Q: What does RPBE//r2SCAN+rVV10 give for the reaction Cl* + H* → HCl(g) (recombinative desorption) at two neighbouring atoms of a step's edge (Ge-Cl and Ge-H) on 2×1-reconstructed Si(001) with unrebonded SB steps, otherwise H-terminated (lateral cell area of 4.73 nm²) (remark: not checked against measurements; a state with two lone dangling bonds may have a lower, spin-polarized form)?
A: The reaction energy to the adsorbed products, before desorption is 1.85 eV.

Task: estimate the RPBE at r2SCAN's lattice result for H(i) in cassiterite (tin dioxide) (charge +1, Cs symmetry, local vibrational mode: the highest of 3, mainly a stretch of O-H) (remark: rough, as the stretch pulls hard on its neighbours).
Answer: harmonic vibrational frequency 3110 cm^-1

Task: estimate the r2SCAN+rVV10 result for sphalerite-structure Al0.83Sc0.17N:Gd (8.33 at.% of cations) (no applied stress, one SQS realization with cell contents Al36Sc8Gd4N48).
Answer: effective coordination of Al atoms 4.0, average bond distance of Al to its bonded neighbors 1.911 Å, effective coordination of Sc atoms 4.0, average bond distance of Sc to its bonded neighbors 2.072 Å, effective coordination of Gd atoms 4.0 and average bond distance of Gd to its bonded neighbors 2.225 Å

Q: What does RPBE//r2SCAN+rVV10 give for the reaction Zr(acac)3* + Hacac(g) → Zr(acac)4* + H* (on O) at a top Zr atom (originally bonded to 6 O) on bare monoclinic ZrO2(-111) (1.33 nm² cell) (remark: not checked against measurements; a state may be metastable; crowded by its periodic images)?
A: The reaction energy of the ligand uptake step is 0.64 eV.